DFT results

We ran r2SCAN+rVV10 on orthorhombic Ag₂BaSnS₄ (001) deposited on cubic InSb (110) and found that its work of separation (WoS) is 0.30 J m⁻², its shortest film–substrate distance is 2.88 Å and its dipole potential step across the interface is 0.31 eV.

When B3 AlSb (110) deposited on cubic AlP (110) is calculated with r2SCAN+rVV10, the work of separation (WoS) is 0.87 J m⁻², the shortest film–substrate distance is 2.41 Å and the dipole potential step across the interface is 0.04 eV.